Computed values

Within r²SCAN+rVV10, BiSb2 [P-3m1] is found to have an unscreened free-electron (Drude) plasma energy of 1.96 eV, a lowest plasmon energy of 14.94 eV, a plasmonic figure of merit −ε′/ε″ at 633 nm of 0.18, a solar absorptivity of the opaque material of 28 %, a luminous transmittance T_lum for a 10 nm thin film of 8 % and a width of the photon-energy range with hyperbolic dispersion of 0.00 eV.
LaAg₂ [P6/mmm, #191] was studied in r2SCAN, where its unscreened free-electron (Drude) plasma energy equals 4.72 eV, its lowest bare plasma energy over all polarisations equals 3.97 eV, its lowest plasmon energy equals 4.13 eV, its extent of the optically clear region above the plasmon energy equals 0.00 eV, its plasmonic figure of merit −ε′/ε″ at 633 nm equals 0.94 and its solar absorptivity of the opaque material equals 33 %.